Simulation summary

When a (10-11) slab of yuanjiangite (AuSn) is calculated with DFT-r2SCAN, the workfunction is 4.52 eV. When AgCdAlTe3 (106) (space group #122) is calculated with DFT-r2SCAN, the surface energy σ is 0.35 J/m2.